First-principles data

single C adatom on the Co(0001) surface / RPBE / shortest interatomic distance to Co at the top of the lowest hopping barrier 1.74 angstrom / transition-state height above the clean surface's topmost atom, for the lowest-barrier hop 0.96 angstrom / Bader charge at the saddle point of the lowest-barrier hop -0.72 e / absolute value of the Hirshfeld-projected spin moment on the adatom, easiest-hop TS 0.11 μ_B